First-principles data

Compound	Symmetry	Theory	Result
La6Si2BiTe3	C2/m	r2SCAN+rVV10	La 5d PDOS per atom integrated over occupied states 2.0; La 4f PDOS per atom integrated over occupied states 0.1; barycentre of the filled part of the La 4f band referenced to the Fermi energy -1.76 eV; Si 3p PDOS per atom integrated over occupied states 3.1; barycentre of the filled part of the Si 3p band referenced to the Fermi energy -1.22 eV; Bi 6s PDOS per atom integrated over occupied states 1.5
BaPd6Sn4	P-6m2	r2SCAN meta-GGA	Sn 5p PDOS per atom integrated over occupied states 2.7; barycentre of the filled part of the Sn 5p band referenced to the Fermi energy -3.35 eV